Calculated properties

H2MnPCO6 (C2/m), Pt substituting for Mn, 1 in 4 by PBEsol -> net spin moment of the cell 17 μB, largest spin moment on one atom 4.343 μB
Zn3HgS3Te (P3m1) by Stillinger-Weber (force field) -> shear modulus (Hill average) 33.55 GPa, Young's modulus (Hill average) 90.12 GPa, elastic constant C11 161.9 GPa, elastic constant C12 83.20 GPa, elastic constant C13 63.75 GPa, elastic constant C33 127.7 GPa
Co9MoTa2(0001) surface (P-3m1), d_slab = 18.6 Å by r2SCAN+rVV10 -> density of states within about 0.2 eV of the Fermi level 0.927 states/eV per atom
Al3ZnSc3Ge2(10-10) surface (P-62m), d_slab = 17.6 Å by v2-sregTM -> density of states within about 0.2 eV of the Fermi level 0.443 states/eV per atom
La4Sc (I4/mmm), (101) surface, 7.2 Å film by r2SCAN -> density of states within about 0.2 eV of the Fermi level 1.636 states/eV per atom
YbRu2Si2, (100) film, about 8 Å thick by HSEsol -> density of states within about 0.2 eV of the Fermi level 0.349 states/eV per atom
Al4Cu2Ti3(010) surface (C2/m), d_slab = 4.2 Å by PBEsol -> surface energy 1.78 J/m²
In2AuNi2 (P4/mbm), mercury on the indium site, 1 out of 12 by r2SCAN+rVV10 -> substitution energy 0.80 eV
Cr3Ir (Pm-3n), Mo substituting for Ir, 1 in 8 by TM (remark: doubtful: it includes the strain energy of another functional's geometry) -> substitution energy 0.85 eV
Cu2IrMg4 (R-3m) by TASK -> density of states within about 0.2 eV of the Fermi level 0.388 states/eV per atom
IrCuK2H6(11-20) surface (P-3m1), d_slab = 11.3 Å by r2SCAN+D3(BJ) -> surface energy 0.49 J/m²
CrAgO3F (C2/m), nitrogen on the oxygen site (1-fold site), 16.7% N-doped by r2SCAN+D3(BJ) -> calculated widest gap near the Fermi level 0.880 eV, calculated gap between filled and empty levels 0.517 eV
V7Mo2 (C2/m), (100) surface, 4.5 Å film by HSE06 -> work function 3.59 eV
Hf4C2AsTe (P-6m2), titanium on the hafnium site (site 1 of 2), 1 out of 16 by HSE06 -> density of states within about 0.4 eV of the Fermi level 0.250 states/eV per atom
Eu2PI (R-3m), neutral I vacancy, 28-atom cell by r2SCAN -> spin polarisation near the Fermi level 99.32 %, net spin moment of the cell 99 μB, largest spin moment on one atom 6.895 μB
MnAcOTe2 (C2/m), neutral argon interstitial, 30 atoms per supercell, pure elements as reference by PBEsol (remark: not the ground state) -> formation energy 4.37 eV